Simulation summary

Within MACE-MPA-0 (machine-learned potential), Mg6SnO8 in Fm-3m is found to have a formation energy of -2.57 eV per atom. AlB2P2Sb in P3m1 was studied in vdW-DF3-opt1, where its directionally averaged hole effective mass (harmonic mean) equals 0.285 m_0. Within PBEsol+DMFT, Re4Fe7RhSi4 in P-43m is found to have a maximum long-time d-shell magnetic moment in the paramagnetic phase of 1.380 Bohr magnetons and a largest instantaneous d-shell moment m_inst of 2.022 Bohr magnetons. Ti2Mo2AgCu5 in P4mm was studied in PET-OMat-S (machine-learned potential), where its min. optical phonon freq. at Γ (imag. as negative) equals -116.4 cm-1.